First-principles data

PBEsol on r²SCAN geometries run on hexagonal rhenium in P6_3/mmc, substitutional nickel impurity (Ni_Re) (remark: not checked against measurements) finished: solution energy of Ni relative to bulk Ni = 0.03 eV
r²SCAN+rVV10 run on hydrogenated a-C containing 36 atom % H (C96H54 supercell), one CH4 molecule, at the minimum-energy site of one simulation cell, centre 2.8 Å from the closest atom of the guest-free glass, closest contact H···H = 2.33 Å (remark: not checked against measurements; the glass is a bond-switching model) finished: gas insertion energy E_ins (w.r.t. the free gas, negative for binding) = -0.45 eV, ZPE correction to the solution energy = 0.04 eV
r²SCAN run on orthorhombic nickel monosilicide in Pnma, titanium in an interstitial position (Ti_i) (remark: not checked against measurements; it pushes an atom of Ni off its site) finished: solution energy of Ti relative to bulk Ti = 1.81 eV
r²SCAN+rVV10 run on HfO2 (amorphous), one H2O molecule, lowest-energy site in one cell, centered 2.21 Å from the nearest atom of the pristine glass, shortest contact H–O 1.47 Å (remark: not checked against measurements; a learned potential made the glass; bonds of the glass change; for the intact gas, which may also react with the glass) finished: gas insertion energy E_ins (w.r.t. the free gas, negative for binding) = -0.59 eV, ZPE correction to the solution energy = 0.13 eV